Calculated properties

BEEF-vdW predicts that SrRu₂GeP (space group I4mm, No. 107) has a formation energy of -0.70 eV/atom.

LDA gives the (100) surface plane of tetragonal AgTaO₃ (film 8.3 angstroms in thickness) an electron affinity of 4.60 eV.

PBEsol gives Pt₅Ag (space group P4/mmm, No. 123) a volume of 15.3 Å³/atom.

HSEsol gives a neutral As vacancy in Ta4InC2As (space group P-6m2) (32-atom cell) a density of states within about 0.4 eV of the Fermi level of 0.317 states/eV per atom.

WC gives AlBN₂ (space group C222, No. 21) (+3% biaxial strain in the (110) plane ({100} of the parent cubic lattice)) a calculated widest gap near the Fermi level of 2.268 eV and a calculated gap between filled and empty levels of 2.268 eV.

Stillinger-Weber (force field) gives Cd2HgS2Te (space group Imm2) a bulk modulus of 55 GPa.

r2SCAN predicts that Ag2Pd3 (space group Fmmm) has a lattice constant a of 3.949 Å, a lattice constant b of 3.953 Å, a lattice constant c of 20.28 Å, a density of 11.22 g/cm³, a mean distance to the nearest neighbour of 2.787 Å and a mean distance from Pd to its 12 nearest neighbours of 2.813 Å.

PBEsol gives a neutral vacant Sr site (Vac_Sr) (site 5 of 5) in Sr₁₄CaMg (space group P4/mmm, No. 123) (32-atom cell, chemical potentials of the pure elements) a formation energy of 1.01 eV.

LC-ωPBE gives RbLuPo₂ (space group R3̄m, No. 166) a bulk modulus of 29 GPa.

r2SCAN+SOC gives K₃F₂Br (space group Immm, No. 71) (remark: doubtful) a hole mass (harmonic mean over directions) of 1.711 m_e.

r2SCAN+SOC predicts that the (112̄0) surface plane of W₃MoC₄ (space group P6̄m2, No. 187) (film 5.8 angstroms in thickness) has a density of states within about 0.2 eV of the Fermi level of 0.522 states/eV per atom.

HSE06 predicts that the (101̄0) surface plane of Sc₄IrCu₂Zn (space group R3̄m, No. 166) (film 4.0 angstroms in thickness) has a density of states within about 0.2 eV of the Fermi level of 0.699 states/eV per atom.

HSE06 gives Ag₅Zn₂Ga₄ (space group C2/m, No. 12) a density of states within about 0.4 eV of the Fermi level of 0.232 states/eV per atom.

r2SCAN+rVV10 predicts that a neutral N interstitial defect (Nᵢ) in Mn₅Fe₃ (space group Cmmm, No. 65) (in the manganese-rich limit, using a cell of 32 atoms) (remark: doubtful: it includes the strain energy of another functional's geometry) has a formation energy of -1.18 eV.

r2SCAN predicts that Mn on the Ni site (Mn_Ni) (next to 2 In, 8 Ni and 2 Ta) in TaNi₆In (space group P4/mmm, No. 123) (1-in-24 replacement) has a density of states within about 0.4 eV of the Fermi level of 0.422 states/eV per atom, a spin polarisation near the Fermi level of -19.88 %, a net spin moment of the cell of 3.555 μB and a largest spin moment on one atom of 3.535 μB.

GAM gives the (110) surface plane of PdNiZnIn (space group F4̄3m, No. 216) (film 10.9 angstroms in thickness) a work function of 4.40 eV.